| Formula | Symmetry | System | Functional | Remark | Result |
|---|---|---|---|---|---|
| ordered Hf0.5Zr0.5O2(100) surface | P2_1 | thickness t = 15.1 Å | PET-OMAD-S (machine-learned potential) | - | surface energy per unit area 1.9 J/m2 |
| AlInO3 | R3c | (11-20) surface, 7.7 Å film | LDA | - | conduction band minimum below the vacuum level 5.2 eV |
| NbMoSi4 | Cmmm | - | GGA-PBE | - | computed band gap Eg 0.0 eV |
| ordered Sn0.125Ge0.625Si0.25 | P3m1 | P atom occupying a Sn lattice site (PSn), 1 out of 4 | GGA-PBE | - | density of states within about 0.4 eV of the Fermi energy 0.134 states/eV per atom |
| MnFeO2 | I4_1/amd | - | GGA-PBEsol | - | total magnetic moment per atom 2.2 μB/atom |
| Mo3S4SeTe | Cm | nanosheet, number of layers: 2 | PBE+D3(BJ) | - | computed band gap Eg 1.0 eV |
| SiO2 | P1 | neutral interstitial Li (Li(i)), 24-site supercell, μ_Si at the Si-rich limit | r²SCAN | doubtful: it includes the strain energy of another functional's geometry | defect formation enthalpy ΔHf 1.3 eV |
| rock-salt ZrN | Fm-3m | - | WC | - | density of states within about 0.2 eV of the Fermi energy 0.329 states/eV per atom; average electron speed at the Fermi level 10.29 10⁵ m/s |